DFT results

clean (100)-oriented TiN surface, surface Ti atom (bonded to 5 N, and to Cl of the adsorbate; 0.1 Å above the adsorbate-free surface's top heavy atom; one of 2 alike) beside the adsorbed product of the step TiCl3* → TiCl2* + Cl* (earlier: TiCl4 dissociates at its bond to Cl), surface coverage 0.86 nm⁻² by RPBE ΔSCF on r2SCAN+rVV10 geometries (remark: its lab check passed, but had no case like this; its calibration, in a metal, may not carry over; the product may have lower forms) → core-level Ti 2p3/2 binding energy (from the Fermi level, calibrated to one measured line) 455.25 eV